Simulation summary

- isolated Al_ad on Au(111) (biaxial tension, ε = 1.5%): transition-state theory on r2SCAN+rVV10 (remark: not checked against measurements; the adatom is metastable, as it's lower once it enters or rearranges the surface; the prefactor is assumed, and may be tenfold off; only a scale, as the barrier is under 3 kT) kex per path, adatom ↔ surface atom (T = 400 °C) 3e+11 s⁻¹